Simulation summary

K₃NaCd₂Bi₂O [Immm], (011) slab | r2SCAN | surface energy per unit area: 0.31 J/m²
Zn₃GeO₅ [P2₁/c] | r2SCAN | ΔEf: -1.70 eV/atom
Ca₂MnAl₃ [R3̄m] | r2SCAN | net magnetization: 0.00 μ_B/atom
LaCr3As3 [C2/c] | r2SCAN+rVV10 | ΔEf: -0.66 eV/atom